Q: What does detailed balance with unit sticking on RPBE//rev-vdW-DF2 give for NO adsorbed on Al/Cu-terminated θ-CuAl2(101) (remark: the same calculation in rev-vdW-DF2 missed its lab check on binding energies)?
A: The log10(k_des/s⁻¹) at 200 °C is -5.4, the log10(k_des/s⁻¹) at 300 °C is -1.5 and the log10(k_des/s⁻¹) at 400 °C is 1.3.

Task: estimate the r2SCAN on r2SCAN+rVV10 geometries result for a C atom (bonded to O and W; one of 5 alike) of intact adsorbed W(CO)6 on clean GaN(10-10) (adsorbed at an areal density of 1.01/nm²) (remark: at best metastable, as a reacted form is lower).
Answer: atoms-in-molecules (AIM) charge on C in the ground state 0.70 e and CLS_max − CLS_min for C 1s over like atoms (initial state) 0.38 eV

Q: What does r2SCAN ΔSCF on r2SCAN+rVV10 geometries give for a C atom (in C4H12N2Ti; bonded to 3 H and N; one of 4 alike) of the adsorbed product of the step O-H* + O-Ti(NMe2)3* → (O)2Ti(NMe2)2* + HNMe2 (earlier: Ti(NMe2)4 binds at O-H and loses NMe2 as HNMe2) on hydroxyl-terminated hexagonal La2O3(0001) with a surface OH density of 10.0 nm⁻² (adsorbed at an areal density of 0.83/nm²) (remark: not checked against measurements; one of several forms of this termination; the surface is metastable, as it has a lower form; the product may have lower forms)?
A: The initial-state part of the C 1s shift (relative to C bonded to 3 H and N in gaseous Ti(NMe2)4, a mean over 8 such atoms) is -0.33 eV.

Task: estimate the PBEsol on HSE06 geometries result for a substitutional Br impurity at the O site in monoclinic HfO2 [#14] (charge 0, spin 1/2, on the O site with 3 Hf at a mean 2.08 Å, about C1 symmetry, nucleus: Hf with 7 O at 2.04 to 2.28 Å, 3.05 Å from the atom with the most spin) (remark: hardly checked against measurements for such a metal; the orbital term is left out, and may be large; the isotropic part lacks core polarization).
Answer: isotropic hyperfine coupling constant of ¹⁷⁷Hf -11.9 MHz and axial part (A∥ − A_iso)/2 of the ¹⁷⁷Hf hyperfine tensor 5.95 MHz

Q: What does r2SCAN with HSE06 band edges give for a substitutional Pt impurity at the Li site in ferroelectric LiTaO3 [#161] (remark: such peaks were too low in GaN)?
A: The PL band maximum ħω_max for radiative capture of a VBM hole in charge state -1 is 2.12 eV.

Q: What does r²SCAN give for a Zn atom (bonded to 5 O at 2.00 to 2.12 Å) in amorphous 3:2:1 indium-gallium-zinc oxide (undefected host, quenched structure no. 4) (remark: such values missed their lab check; a learned potential made the glass; the sign means little, as η is near 1)?
A: The ⁶⁷Zn C_Q is 14.0 MHz and the η (EFG) is 0.92.

Q: What does DD-PBE0 on HSE06 geometries give for a substitutional Ti impurity at the Al site neighboring a substitutional Mg impurity at the Al site in AlN (charge -1, spin 1/2, about Cs symmetry, nucleus: Ti with 4 N at 1.90 to 2.09 Å, part of the defect and with the most spin) (remark: transition-metal guests' couplings missed their lab check; much of the isotropic part may be the PAW potential's error; the orbital term is left out, and may be large)?
A: The isotropic hyperfine parameter a for ⁴⁷Ti is 37.7 MHz.

Task: estimate the HSE06 result for interstitial Ru in alpha-Al2O3 (defect charge +3, electron spin 1/2, point symmetry ~C1).
Answer: total spin population on the Al atoms 0.01 electrons, total spin population on the O atoms 0.18 electrons and total spin population on the Ru atoms 0.81 electrons

Q: What does binary-encounter-Bethe (BEB) theory on G0W0 levels//ωB97X-D3(BJ) give for gaseous FeCpCl(CO) (name: carbonylchloro(cyclopentadienyl)iron) (remark: not checked against measurements; a ground state's spin is unsure)?
A: The total electron ionization cross section at 70 eV is 21.2 Å², the total electron ionization cross section at 100 eV is 21.2 Å², the total electron ionization cross section at 200 eV is 17.6 Å², the total electron ionization cross section at 500 eV is 10.8 Å² and the total electron ionization cross section at 1000 eV is 6.67 Å².

Task: estimate the r2SCAN on r2SCAN+rVV10 geometries result for an O atom (bonded to H and C, and to 2 Mo of the surface) of intact adsorbed tBuOH on bare Mo(110) (coverage 0.89 per nm²).
Answer: atoms-in-molecules (AIM) charge on O in the ground state -1.25 e, O Bader charge (core-hole state, incl. hole charge) -0.93 e and number of electrons gained by the adsorbate on core-hole formation from Bader analysis, which overestimates the charge transfer 0.55

Q: What does r²SCAN give for an O atom (bonded to 2 In and 2 Zn; 3.55 Å from the defect) at an O vacancy holding two H (charge 0; as two H on metals; the missing O was bonded to 2 In and 2 Zn; nearest metals In at 2.0 Å, Zn at 2.0 Å, Zn at 2.2 Å, In at 2.7 Å and Ga at 3.3 Å) in amorphous InGaZnO4 (cooled at 3 K/ps) (remark: such values missed their lab check; a learned potential made the glass; the sign means little, as η is near 1)?
A: The ¹⁷O quadrupole coupling constant (C_Q) is 3.34 MHz and the η (EFG) is 0.90.

Q: What does PBEsol on rescaled r2SCAN geometries give for a free-standing 0.68 nm thick (112) film of NbAs [I41md] (6 atomic layers, unlike faces with the top one Nb-terminated, with 3.2 N atoms/nm² adsorbed in an ordered layer on the top face, 300 K, current along [11-1]) (remark: not checked against measurements; functionals differ widely on its moments)?
A: The G_ball/W is 2.28 G₀/nm, the Sharvin conductance per unit cross section GSh/A is 0.263 ×10¹⁵ S/m², the ballistic G/A as a fraction of the bulk value is 8.07, the σ/σ_bulk in the constant relaxation time approximation with τ = τ_bulk is 4.40 and the ballistic conductance normalized to the clean-film value in the same crystallographic direction is 0.626.

Task: estimate the LDA on r2SCAN+rVV10 geometries result for a shorted capacitor of tetragonal (P4mm) PbZr0.5Ti0.5O3 (001) between TiN(001) electrodes (16 cation planes thick, ending in (Zr,Ti)O2 below and PbO above, ordered alloy, rock-salt TiN strained to fit the film, abrupt single-domain model) (remark: not checked against measurements; the electrode is strained by up to 5.5%).
Answer: up-polarity energy with respect to down polarity 0.81 J m-2

Q: What does HSE06 give for a substitutional Si impurity at the B site neighboring a substitutional Si impurity at the B site in c-BN (minimum-energy configuration at every charge state) (remark: not checked against measurements)?
A: The donor level (+1/0) above Ev is 4.38 eV, the linear pressure coefficient of ε(+1/0) − E_VBM is 4 meV/GPa and the ∂(E_CBM − ε(+1/0))/∂P is -1 meV/GPa.

Task: estimate the RPBE on r2SCAN geometries result for vacancy-mediated Pt diffusion in hexagonal Ti3SiC2 [#194] (substitutional on the Si site, paired with V_Si) (remark: the same calculation in r2SCAN missed its lab check; diffusion in real samples may be far faster).
Answer: activation energy of diffusion with equilibrium vacancies, referenced to bulk Si 2.59 eV

Task: estimate the r²SCAN result for substitutional C on an O site near the amorphous HfO2/amorphous InGaZnO4 interface (3.1 Å deep in a-InGaZnO4, measured from interface 1) (remark: one site in one model; one charge is only metastable; the glass itself may hold the carrier; includes a wider rearrangement of the stack; the same calculation in HSE06 missed its lab check).
Answer: (+1/0) charge transition level above the a-InGaZnO4 VBM 1.72 eV and (-1/-2) charge transition level above the a-InGaZnO4 VBM 1.90 eV

Q: What does LDA give for Pca2₁ Hf0.5Zr0.5O2 with 3.12% Y on cation sites and 1.56% F on anion sites (zero external stress, random alloy modelled by one Zr16Hf15YO63F SQS)?
A: The ⟨ε^S⟩, static relative permittivity is 22.6, the static dielectric constant along the long a axis at fixed strain is 19.9, the static dielectric constant along b at fixed strain is 24.7 and the low-frequency dielectric constant along [001], the polar axis, at constant strain is 23.2.

Task: estimate the r²SCAN result for Fe on Ga's site near the interface of amorphous Al2O3 on amorphous InGa3Zn2O8 (0.4 Å into the amorphous InGa3Zn2O8 from interface 1, at a site bonded to 4 O) (remark: one site in one model; the glass itself may hold the carrier; includes a wider rearrangement of the stack; not converged with the cell's size; an unsure charge correction).
Answer: (+3/+2) charge transition level above the a-InGa3Zn2O8 VBM 0.35 eV, (+2/+1) charge transition level above the a-InGa3Zn2O8 VBM 0.82 eV and (+1/0) charge transition level above the a-InGa3Zn2O8 VBM 1.31 eV

Q: What does harmonic transition-state theory on RPBE//rev-vdW-DF2 give for SiH2I2* → SiH2I* + I* on Co/Si-terminated CoSi(100) with 4.3 preadsorbed PF3 per nm² (cell cross-section 1.17 nm^2) (remark: only an estimate, as no saddle converged)?
A: The log10 of the reverse rate coefficient in s⁻¹ per surface site at 300 °C, for unit coverages of the reacting species is -9.0 and the log10 of the reactive sticking coefficient at 300 °C, neglecting site blocking by the layer is -28.5.

Q: What does r2SCAN+rVV10 give for the band of the skeletal bend at C bonded to As and three C (mixed with the C-As stretch of AsH bonded to Al and C; bend of AsH bonded to Al and C; the higher in wavenumber of 2 such; one mode per cell) at the reacting site after the step AsH2C(CH3)3(g) → AsHC(CH3)3* + H* (at two bonded surface atoms (bare Al and bare As)) on uncovered AlAs(110) surface (supercell cross-section 1.4 nm²) (remark: the product may have lower forms)?
A: The proportion of the band due to the named motion is 28 %.

Q: What does harmonic transition-state theory on r2SCAN+rVV10//rev-vdW-DF2 give for the reaction Si2H6* → SiH3SiH2* + H* on Si-terminated TiSi(210) (axes b < c < a) (remark: the same calculation in rev-vdW-DF2 missed its lab check on barriers; the barrier may be far too high, as the path may not begin at the reactant's lowest pose; no saddle, as the path falls straight to the products)?
A: The log10 of the reverse rate coefficient in s⁻¹ per surface site at 300 °C, for unit coverages of the reacting species is 7.2.

Task: estimate the HSE06 on r2SCAN geometries result for an O atom (bonded to 1 Ga and 2 Zn; 2.94 Å from the defect) at an O vacancy (charge +2; the missing O was bonded to 1 In, 1 Ga and 2 Zn; nearest metals Ga at 2.0 Å, Zn at 2.1 Å, Zn at 2.5 Å, In at 2.7 Å and Ga at 3.5 Å) in amorphous 1:3:2 indium-gallium-zinc oxide (remark: such values missed their lab check; a learned potential made the glass; includes a lasting rearrangement of the glass).
Answer: ¹⁷O quadrupole coupling constant (C_Q) 4.44 MHz

Q: What does r2SCAN+rVV10 give for the reaction Sr* + PMe3(g) → Sr(PMe3)* at a top Sr atom (originally bonded to 7 F) on SrF2(111) surface (1.29 nm^2 surface supercell) (remark: not checked against measurements)?
A: The ΔE_rxn for the ligand-uptake step is -0.54 eV.

Q: What does harmonic transition-state theory on RPBE//rev-vdW-DF2 give for the dissociation of adsorbed CH3N(CH3)CH2CH(O)N(CH3)CH3 into adsorbed CH3N(CH3)CH(O)CHN(CH3)CH3 and H on Co(0001)?
A: The log10 of the rate constant of the forward reaction in s⁻¹ at 200 °C is -3.5, the log10 of the rate constant of the forward reaction in s⁻¹ at 300 °C is -0.8, the log10 of the rate constant of the forward reaction in s⁻¹ at 400 °C is 1.1 and the log10 of the reverse rate coefficient in s⁻¹ per surface site at 300 °C, for unit coverages of the reacting species is 5.6.